Computed values

Crystal, System, Method, Remark, Dissociation energy (T = 0 K) [eV]
rearranged WHF5⁺ → WF5⁺ + H (gas phase), -, ωB97M-V//ωB97X-D3(BJ), not checked against measurements, 2.23
gas-phase dissociation RuCp(SiH3)(CO)⁺ → RuCp(CO) + SiH3⁺, -, ωB97M-V//ωB97X-D3(BJ), not checked against measurements, 4.26
the gas-phase dissociation SiCl2(NHtBu)⁻ → SiCl2 + NHtBu⁻, -, ωB97M-V//ωB97X-D3(BJ), not checked against measurements, 4.02
gas-phase dissociation SiMe3Br⁻ (in loosely held pieces) → SiMe2Br⁻ + CH3, -, ωB97M-V//ωB97X-D3(BJ), not checked against measurements; the ion is at best metastable, 1.59
the gas-phase dissociation Zr(MeCp)2Me(OMe)⁻ → Zr(MeCp)2Me + OCH3⁻, -, ωB97M-V//ωB97X-D3(BJ), not checked against measurements; the ion is at best metastable, 2.83
gas-phase dissociation SiMe3(NH2)⁺ → SiMe3 + NH2⁺, -, ωB97M-V//ωB97X-D3(BJ), not checked against measurements, 7.06
gas-phase dissociation MoCl4(NEt2)⁻ → MoCl3(NEt2)⁻ + Cl, -, ωB97M-V//ωB97X-D3(BJ), not checked against measurements; far from the other functionals, 3.69
gas-phase dissociation ZrCpMe⁻ → ZrCp + CH3⁻, -, ωB97M-V//ωB97X-D3(BJ), not checked against measurements; a ground state's spin is unsure, 3.44
"reaction InOI⁺(g, rearranged) → InI(g) + O⁺(g)", -, ωB97M-V//ωB97X-D3(BJ), not checked against measurements, 8.29
the gas-phase dissociation Zr(NCO)(OMe)3⁻ → Zr(NCO)(OMe)2⁻ + OCH3, -, ωB97M-V//ωB97X-D3(BJ), not checked against measurements, 4.27
dissociation of gaseous MoCl(NH2)⁺ into Mo(NH2) and Cl⁺, -, ωB97M-V//ωB97X-D3(BJ), not checked against measurements; a structure keeps a stray imaginary mode, 9.77
gas-phase H-loss channel [C3H6]⁺ → [CH3CCH2]⁺ + H, parent molecule: propene, ωB97M-V//ωB97X-D3(BJ), not checked against measurements, 2.46
gas-phase dissociation NiH(dmap)⁻ → NiH + dmap⁻, dmap: 1-dimethylamino-2-propoxo, ωB97M-V//ωB97X-D3(BJ), not checked against measurements, 2.67
gas-phase dissociation SiMe3(OCH2CF3)⁺ → SiMe2(OCH2CF3)⁺ (rearranged) + CH3, -, ωB97M-V//ωB97X-D3(BJ), not checked against measurements, 0.46
gas-phase dissociation YCl2(NHMe)⁻ → YCl(NHMe)⁻ + Cl, -, ωB97M-V//ωB97X-D3(BJ), not checked against measurements, 5.27
gas-phase dissociation Ru(acac)(cod)⁻ → Ru(cod) + acac⁻, "acac: acetylacetonato, cod: 1,5-cyclooctadiene", ωB97M-V//ωB97X-D3(BJ), not checked against measurements, 2.62
the gas-phase dissociation GeMe2Et⁻ → GeMeEt⁻ + CH3, -, ωB97M-V//ωB97X-D3(BJ), not checked against measurements, 2.76
gas-phase dissociation AlMe2(O2CH)⁺ → AlMe(O2CH)⁺ + CH3, -, ωB97M-V//ωB97X-D3(BJ), not checked against measurements, 0.86
gas-phase dissociation MoO2Cl2(OMe2)⁺ (in loosely held pieces) → MoO2Cl2⁺ + Me2O, -, ωB97M-V//ωB97X-D3(BJ), not checked against measurements, 2.36
gas-phase bond cleavage in InOF⁻ yielding InF + O⁻, -, ωB97M-V//ωB97X-D3(BJ), not checked against measurements, 2.47
breakup of free W(OH)4⁺ into the OH⁺ fragment ion and its neutral partner W(OH)3, -, ωB97M-V//ωB97X-D3(BJ), not checked against measurements; a ground state's spin is unsure, 10.77
the gas-phase dissociation InMe2(iPr)⁻ → InMe(iPr) + CH3⁻, -, ωB97M-V//ωB97X-D3(BJ), not checked against measurements, 2.97
gas-phase F-loss channel [SnF3Cl]⁺ → [SnF2Cl]⁺ + F, -, ωB97M-V//ωB97X-D3(BJ), not checked against measurements, 1.64
gas-phase dissociation Al(allyl)3⁺ (rearranged) → Al(allyl)2 + allyl⁺, -, ωB97M-V//ωB97X-D3(BJ), not checked against measurements, 3.21